Simulation summary

PuPt2 in Fd-3m by MACE-MPA-0 (machine-learned potential) → longitudinal acoustic velocity (polycrystalline average) 3.630 km/s, polycrystalline shear wave velocity 1.830 km/s, Debye characteristic temperature from elastic data 227.7 K
LiTbNiSn in F-43m by PET-OMat-S (machine-learned potential) → longitudinal acoustic velocity (polycrystalline average) 4.369 km/s, polycrystalline shear wave velocity 2.590 km/s, Debye characteristic temperature from elastic data 328.0 K
intermetallic Ta₂Mn₂Cr₃Ru in Pmmm, orthorhombic by PBEsol (remark: doubtful) → longitudinal acoustic velocity (polycrystalline average) 5.518 km/s, polycrystalline shear wave velocity 3.093 km/s, Debye characteristic temperature from elastic data 432.6 K
VRuFeIn in F-43m by HSE06 → longitudinal acoustic velocity (polycrystalline average) 6.191 km/s, polycrystalline shear wave velocity 3.419 km/s, Debye characteristic temperature from elastic data 472.0 K
cubic NiP2 in Pa-3 by PET-MAD-S 1.6 (machine-learned potential) → longitudinal acoustic velocity (polycrystalline average) 7.335 km/s, polycrystalline shear wave velocity 4.157 km/s, Debye characteristic temperature from elastic data 578.2 K
intermetallic WMnFeZn in F4̄3m, cubic by MACE-MPA-0 (machine-learned potential) → longitudinal acoustic velocity (polycrystalline average) 4.987 km/s, polycrystalline shear wave velocity 2.363 km/s, Debye characteristic temperature from elastic data 336.0 K
potassium mercury chloride KHgCl₃ in Pm3̄m, cubic by SevenNet-l3i5 (machine-learned potential) → longitudinal acoustic velocity (polycrystalline average) 3.249 km/s, polycrystalline shear wave velocity 1.568 km/s, Debye characteristic temperature from elastic data 168.0 K
elemental rhodium (Rh) by PET-OMat-S (machine-learned potential) → longitudinal acoustic velocity (polycrystalline average) 5.961 km/s, polycrystalline shear wave velocity 3.412 km/s, Debye characteristic temperature from elastic data 467.9 K [measured: longitudinal speed of sound = 6 km/s, transverse speed of sound = 3.64 km/s, Debye temperature = 480 K (0 K)]
Ag₃SeH in Pm3̄m, cubic by PET-MAD-S 1.6 (machine-learned potential) → longitudinal acoustic velocity (polycrystalline average) 3.378 km/s, polycrystalline shear wave velocity 1.086 km/s, Debye characteristic temperature from elastic data 147.1 K
TiRu3 in Pm-3m by PET-OMat-S (machine-learned potential) → longitudinal acoustic velocity (polycrystalline average) 5.808 km/s, polycrystalline shear wave velocity 3.017 km/s, Debye characteristic temperature from elastic data 414.4 K
NbRhCu4 in F-43m by SevenNet-l3i5 (machine-learned potential) → longitudinal acoustic velocity (polycrystalline average) 5.293 km/s, polycrystalline shear wave velocity 2.407 km/s, Debye characteristic temperature from elastic data 344.2 K
sodium cadmium fluoride NaCdF₃ in Pm3̄m, cubic by PET-MAD-S 1.6+D3(BJ) (machine-learned potential) → longitudinal acoustic velocity (polycrystalline average) 4.986 km/s, polycrystalline shear wave velocity 2.369 km/s, Debye characteristic temperature from elastic data 313.3 K
intermetallic Co₇Al in Fm3̄m, cubic by PET-OMat-S (machine-learned potential) → longitudinal acoustic velocity (polycrystalline average) 5.518 km/s, polycrystalline shear wave velocity 3.033 km/s, Debye characteristic temperature from elastic data 451.7 K
burnt lime (CaO) by rigid-ion Morse (force field) → longitudinal acoustic velocity (polycrystalline average) 7.797 km/s, polycrystalline shear wave velocity 4.389 km/s, Debye characteristic temperature from elastic data 609.0 K [measured: longitudinal speed of sound = 8.211 km/s (rock salt, single crystal, 298 K, Hill average from single-crystal constants, ultrasonic pulse), transverse speed of sound = 4.932 km/s (rock salt, 298 K, Hill average of single-crystal constants, ultrasonic pulse), Debye temperature = 654 K (lime, polycrystal, 298 K, from elastic constants, 98% dense)]
intermetallic TiNi₅ in F4̄3m, cubic by SevenNet-l3i5 (machine-learned potential) → longitudinal acoustic velocity (polycrystalline average) 6.390 km/s, polycrystalline shear wave velocity 3.057 km/s, Debye characteristic temperature from elastic data 450.3 K
intermetallic Ta₃Ni in Pm3̄n, cubic by vdW-DF-cx → longitudinal acoustic velocity (polycrystalline average) 4.819 km/s, polycrystalline shear wave velocity 2.591 km/s, Debye characteristic temperature from elastic data 341.3 K
vanadium platinum nitride V₃PtN in Pm3̄m, cubic by MACE-MPA-0 (machine-learned potential) → longitudinal acoustic velocity (polycrystalline average) 6.207 km/s, polycrystalline shear wave velocity 3.211 km/s, Debye characteristic temperature from elastic data 465.8 K
fluorite neptunia by rVV10+U (remark: doubtful) → longitudinal acoustic velocity (polycrystalline average) 5.338 km/s, polycrystalline shear wave velocity 2.713 km/s, Debye characteristic temperature from elastic data 375.7 K
barium zinc tungstate (Ba₂ZnWO₆) in Fm3̄m, cubic by MACE-MPA-0 (machine-learned potential) → longitudinal acoustic velocity (polycrystalline average) 4.876 km/s, polycrystalline shear wave velocity 2.492 km/s, Debye characteristic temperature from elastic data 344.2 K
intermetallic NiPd₄In in Cmmm, orthorhombic by PBEsol → longitudinal acoustic velocity (polycrystalline average) 4.781 km/s, polycrystalline shear wave velocity 2.251 km/s, Debye characteristic temperature from elastic data 308.6 K
L12 Ni₃Fe by EAM (force field) → longitudinal acoustic velocity (polycrystalline average) 5.394 km/s, polycrystalline shear wave velocity 2.838 km/s, Debye characteristic temperature from elastic data 423.6 K [measured: Ni3Fe (phase not stated): Debye temperature = 400 K (calorimetric, approximate value, specific heat)]
intermetallic WPt₃ in Pm3̄n, cubic by EAM (force field) (remark: doubtful: the cell is unstable against strain in DFT) → longitudinal acoustic velocity (polycrystalline average) 3.903 km/s, polycrystalline shear wave velocity 1.517 km/s, Debye characteristic temperature from elastic data 202.2 K
intermetallic Ir₇Ni in Fm3̄m, cubic by SevenNet-0 (machine-learned potential) → longitudinal acoustic velocity (polycrystalline average) 4.608 km/s, polycrystalline shear wave velocity 1.924 km/s, Debye characteristic temperature from elastic data 267.1 K
CoRhAs2 in P-3m1 by PBEsol → longitudinal acoustic velocity (polycrystalline average) 5.592 km/s, polycrystalline shear wave velocity 2.836 km/s, Debye characteristic temperature from elastic data 388.4 K